PbGe2Te3 (Cm), +1% biaxial strain in the (001) plane
functional: DFT (r2SCAN)
remark: doubtful
static dielectric constant: 43.9

ordered PtTa$_{0.75}$Nb$_{0.25}$ (I4/mmm, #139)
functional: optPBE-vdW
formation energy: -0.64 eV/atom

RhPt4Al5 (P4/m)
functional: hybrid DFT (HSE06)
remark: doubtful: it includes the strain energy of another functional's geometry
formation energy: -1.14 eV/atom

Mn5SSe3Te (R3m)
functional: r2SCAN+rVV10
remark: not the ground state
magnetic moment: 2.50 μB/atom

Al3InS4Se2 (Cm)
functional: DFT (LDA)
remark: doubtful: it includes the strain energy of another functional's geometry
formation energy: -0.91 eV/atom

ordered Al$_{0.25}$In$_{0.75}$Sb (P$\bar{4}$3m, #215)
functional: hybrid DFT (HSE06)
calculated band gap: 0.79 eV

TiPd$_{2}$O$_{6}$ (P$\bar{3}$1m, #162)
functional: DFT-PBEsol
bulk modulus: 224 GPa

TiMo$_{3}$Si$_{2}$C$_{6}$ (P3m1, #156), ε_[0001] = -1.5%, uniaxial
functional: DFT-PBEsol
density of states within about 0.4 eV of the Fermi level: 0.433 states/eV per atom
energy relative to the unstrained cell: 2.503 meV/atom
uniaxial stress, positive in tension: -4.617 GPa

GaAl3BSb5 (R3m)
functional: SevenNet-l3i5 (machine-learned potential)
formation energy: 0.03 eV/atom

CaPtAs (P$\bar{6}$m2, #187)
functional: vdW-DF2
volume: 23.3 Å³/atom

ordered Sn$_{0.4}$Ge$_{0.2}$Si$_{0.4}$ (R$\bar{3}$m, #166), +1.6% equibiaxial strain in (0001)
functional: DFT (LDA)
volume: 26.2 Å³/atom

Li$_{2}$ScBS$_{4}$ (I$\bar{4}$, #82)
functional: HSE12s+SOC
calculated band gap: 3.50 eV